Pt(Hf) alloy at 550 K by DFT (r2SCAN) → free energy of segregation to grain boundaries -0.030 eV, segregation energy at the deepest site -0.332 eV, volume added per dissolved atom 3.617 Å³
junction between β-Al₀.₅In₀.₂₅Ga₁.₂₅O₃ and β-(InₓGa₁₋ₓ)₂O₃ (x = 0.125), (010) orientation, at the in-plane lattice constant of β-In₀.₂₅Ga₁.₇₅O₃ by a dielectric-dependent hybrid + SOC → electron barrier from the first layer into the second -0.427 eV, calculated first layer's gap 5.067 eV, calculated second layer's gap 4.747 eV